Calculated properties

monoclinic HfO2 in P21/c, complex formed by substitutional W on the Hf site and substitutional Ba on the Hf site by r2SCAN meta-GGA (remark: some electrons of Ba_Hf–W_Hf(-3) may be the host's own) => (−2/−3) triple acceptor level above the valence band 4.67 eV
(110)-oriented MgGeSb2 surface in I-42d, Sb-terminated, with MgGe beneath, from the bulk band edges by r²SCAN+rVV10 => CBM depth below vacuum 4.06 eV
(001)-oriented Sc3SeS2 surface in Immm, terminated by half a layer of ScSe, with S beneath by r2SCAN meta-GGA => electron work function 2.93 eV
WSrBa2O6 in R-3, substitutional F on the O site, under the most favorable growth conditions for the defect by r²SCAN with HSE06 band edges (remark: further charges may be stable) => ΔH_f (E_F = E_VBM + E_g/2) -0.75 eV
Co0.25Mg0.75F2 in P42/mnm, statistically disordered mixed crystal by HSE06 hybrid DFT => computed band gap 5.15 eV
rutile SnO2 in P42/mnm, N on O's site, in the growth that favours it most by r²SCAN with HSE06 band edges (remark: further charges may be stable) => E_form at the VBM (q = 0) 2.72 eV, E_form at the VBM (q = -1) 5.28 eV
(102)-oriented FeCa2O3Cl surface in P4/nmm, terminated by half a layer of Cl, with O, Fe, Ca, O, O, Cl, Ca, Ca, half a layer of Cl and O beneath, from the bulk band edges by HSE06 hybrid DFT => CBM depth below vacuum 2.70 eV
(Ga0.75Rh0.25)2O3 in R-3c, statistically disordered mixed crystal by HSE06 hybrid DFT => computed energy gap including spin-orbit interaction 3.50 eV
GeAt4O12 in P-1, vacant O site, 2i position, fractional coordinates 0.16, 0.24, 0.88 by HSE06 hybrid DFT (remark: further charges may be stable) => (+2/0) transition level above the valence band 1.24 eV, (+2/0) transition level below the conduction band 2.06 eV
VPtSe5 in Cmcm by r²SCAN+rVV10 => stacking period per layer in the parent crystal 6.18 Å, shortest distance between atoms in adjacent layers 3.69 Å
NbRuO4 in I41md by r2SCAN meta-GGA => V/N 11.2 Å³ per atom
cristobalite-type GeO2 in P41212, substitutional F on the O site by r²SCAN with HSE06 band edges => zero-phonon line energy E_ZPL for capture of a hole by the defect with charge -1 3.46 eV, E_rel (h⁺ capture at q = -1) 1.89 eV, mean energy of the phonons coupled to hole capture by a centre of charge -1 36 meV, Huang–Rhys factor S (lower bound, hole capture, q = -1) 53.1, classical hole capture barrier (q = -1) 0.32 eV, emission maximum assuming radiative hole capture by a center of charge -1 1.56 eV
Al2MgSiN4 in I-42m, substitutional Gd on the Mg site by HSE06 hybrid DFT (remark: 4f levels left out) => (+1/0) donor level above the valence band 4.40 eV, (+1/0) donor level below the conduction band 0.08 eV
Sc2CaO4 in Cmcm, vacant Sc site by r²SCAN with HSE06 band edges (remark: further charges may be stable) => (−2/−3) triple acceptor level above the valence band 1.84 eV, (−2/−3) triple acceptor level below the conduction band 2.65 eV
AlTaO4 in Pbcn, Al migration by the vacancy mechanism, charge: 3, path: the easiest by HSE06 on a learned potential's paths => activation barrier for hopping 1.73 eV
(001)-oriented monoclinic BiBa2SbO6 surface, terminated by half a layer of Bi, with O beneath by r2SCAN meta-GGA => computed energy gap at the surface 2.13 eV